Compound, System, Theory, C-H distance in the transition state (breaking bond) [Å], Magnitude of the transition state's imaginary frequency (rigid slab) [cm-1], Net Bader charge on the adsorbate in the transition state [e], Zero-point correction to the forward barrier [eV]
cyclo[CH(CH2CH3)CH2CH2CH2CH2CH2]* + * → cyclo[C(CH2CH3)CH2CH2CH2CH2CH2]* + H* over Ru(10-15), -, rev-vdW-DF2, 1.48, 839, -0.03, -0.19
surface reaction CH4_ads → CH3_ads + H_ads on Rh(111) with 4.0 × 10¹⁴ cm⁻² of preadsorbed CH, 1.01 nm² cell, rev-vdW-DF2, 1.52, 875, -0.03, -0.13
"elementary step cyclo[CH2CH2CH2CHCH2CH2CHCH]* → 1,5-COD* + H* over Ir(111)", "cod: 1,5-cyclooctadiene", rev-vdW-DF2, 1.47, 657, 0.02, -0.07
CH3NCH* → CH3NC* + H* on the Sc/Si-terminated ScSi(010) surface (lattice constants c < a < b), -, rev-vdW-DF2, 1.72, 749, -1.96, -0.15
cyclo[C(CHCH2)CHCHCHCH]* + * → cyclo[C(CHCH)CHCHCHCH]* + H* over Mo(110), -, rev-vdW-DF2, 1.45, 891, -1.78, -0.14
elementary step CHOH* + * → COH* + H* on NiSi2(111) with Si termination, -, rev-vdW-DF2, 1.76, 858, -1.17, -0.17
the reaction CH3NC(CH3)NCH2* → CH3NC(CH3)NCH* + H* on Ru/Si-terminated CsCl-type RuSi(110), -, rev-vdW-DF2, 1.61, 684, -0.92, -0.14
the reaction CH3C(C)CH3* → CH3C(C)CH2* + H* on Al/Co-terminated CoAl(110), -, rev-vdW-DF2, 1.58, 970, -0.95, -0.19
dissociation of adsorbed CHCHCCH into adsorbed CHCHCC and H on Cu(111), -, rev-vdW-DF2, 1.57, 1105, -0.93, -0.17
CH3C(CH2)CH2* dissociation to CH3C(CH)CH2* + H* on the RhAl(110) surface exposing both Al and Rh, -, rev-vdW-DF2, 1.65, 782, -0.78, -0.17
the reaction CH3CCHCCH2* → CH3CCHCCH* + H* on Ni/Si-terminated NiSi(111), -, rev-vdW-DF2, 1.56, 1026, -2.27, -0.17